Calculated properties

formula  symmetry  case  theory  remark  energy relative to the unstrained structure [meV per atom]
SnCu3  P63/mmc, hexagonal  -1% (0001) biaxial strain  DFT-LDA  doubtful  1.644